[BEEF-vdW on rev-vdW-DF2 geometries] unmodified titanium (0001), ordered monolayer of the carboxylic acid C7H6O2 (R-COOH → RCOO* + ½ H2, R = phenyl) (remark: this kind of calculation missed its lab check; r2SCAN+rVV10's magnetism here may be an artefact; at one density or more, a carboxylate has bent over, and binds through its carbon too; at one density or more, without spin, though the layer may be magnetic): molecular areal density of lowest energy per molecule (candidates 3.37, 3.85 and 4.49) = 3.37 molecules/nm²
[DFT (r2SCAN)] amorphous indium gallium zinc oxide with an atomic ratio of In:Ga:Zn = 1:2:1, Ga atom (bonded to 5 O; 3.39 Å from the defect) at an O vacancy holding one H (charge -1; as H on metal; the missing O was bonded to 1 In and 2 Ga; nearest metals Ga at 1.7 Å, Ga at 2.1 Å, Ga at 2.5 Å, In at 3.2 Å and In at 3.4 Å) (remark: not checked against measurements; a learned potential made the glass; metals trap two of the electrons, and in HSE06 such forms are almost never as stable as charge +1; includes a lasting rearrangement of the glass; without the cell's charged background, about 0.2 eV higher per unit of positive charge; with the core hole its sign may differ): ΔE_B(Ga 1s, initial state) with respect to the pristine-film Ga average = -0.45 eV, initial-state gallium 1s core-electron binding energy minus that of the same atom without the defect = 0.03 eV
[r2SCAN on PBEsol geometries] Al (Fm-3m), random distribution of Zn on the Al sublattice, 25.0 per 100 lattice sites: density of states at the Fermi level = 0.35 states/(eV atom)
[rev-vdW-DF2] bilayer of GaSe-type GaInS2 (S-Ga-In-S from the bottom) on SnSe2 sliding from AbC AbbA to AbC BccB stacking, sites lettered from the bottom, anions in capitals, strained to a common lattice (remark: not checked against measurements): lattice parameter = 3.783 angstrom, change in the potential step ΔV = V(vacuum above) − V(vacuum below) = 10.6 mV, switchable 2D polarisation (half the magnitude of the change in vertical dipole per unit area) = 0.047 pC/m
[DFT (r2SCAN)] c-In2O3, (Zn_In + N_O) complex, charge +4, C1 symmetry, further mode above the host's phonon bands: the 3rd highest of 3 calculated, largest on an O with 4 In as neighbours (remark: the defect has a further local mode, which wasn't calculated): vibrational frequency in the harmonic approximation = 645 1/cm
[transition-state theory on RPBE with PBEsol's prefactor] Sb/Ta(110), single adatom at a close-packed step (remark: the same calculation in r2SCAN+rVV10 missed its lab check on barriers): single-path hop rate of a step-attached adatom along the step foot at 25 °C = 590 s⁻¹, single-path hop rate of a step-attached adatom along the step foot at 100 °C = 50000 s⁻¹, single-path hop rate of a step-attached adatom along the step foot at 250 °C = 8e+06 s⁻¹, single-path hop rate of a step-attached adatom along the step foot at 400 °C = 1.3e+08 s⁻¹
[LAK on r2SCAN geometries] β-Ga2O3 (space group C2/m) doped with 6.3×10²⁰ cm⁻³ Bi substituting for 1.67% of the Ga, periodic array of neutral dopants, site beside 6 O, at the undoped r2SCAN lattice, no spin-orbit coupling (remark: not checked against measurements; one dopant per cell can't show mixed charge states): number of delocalized host-band carriers per dopant atom = 0.00
[r2SCAN+rVV10] single Mn adatom at a square-microfacet (A-type) step on the Zn(0001) surface (remark: the adatom is metastable, as it's lower once it enters or rearranges the surface): adatom energy at the step bottom relative to the terrace = -0.986 eV